| Compound | Case | Functional | Remark | Result |
|---|---|---|---|---|
| fluorinated (-111) facet of m-HfO2 carrying 18.3 F per square nanometre | ligand transfer F* + HBr → Br* + HF, which hands Br to a top Hf atom (originally bonded to 5 F and 3 O), 1.31 nm² cell | r2SCAN+rVV10 | the saddle covers only part of the step; the starting site has a lower form; the surface is metastable, as it has a lower form | ZPE(TS) − ZPE(adsorbed state) 0.05 eV; change in zero-point energy from the separated reactants to the transition state 0.10 eV |
| OH-terminated α-cristobalite SiO2(101), 4.9 single SiOH/nm² | reaction O-Co(iPr-amd)* + N2H4 → O-Co(NHNH2)* + HiPr-amd (co-reactant's ligand exchange; following O-H* + Co(iPr-amd)2 → O-Co(iPr-amd)* + HiPr-amd; the grafted Co is bonded to one O and one OH of the surface; iPr-amd = N,N'-diisopropylacetamidinato), 1.63 nm² cell | r2SCAN+rVV10 | the reference surface isn't in its lowest form; the reference surface relaxed to a lower form | change in activation energy on including ZPE, with the adsorbed state as the initial state -0.14 eV; ZPE contribution to the saddle-point energy relative to the separated reactants -0.03 eV; zero-point vibrational energy (ZPVE) correction to the adsorption energy of the reactant before it reacts 0.11 eV; ZPE contribution to the overall reaction energy, with reactants and products both at infinite separation 0.07 eV |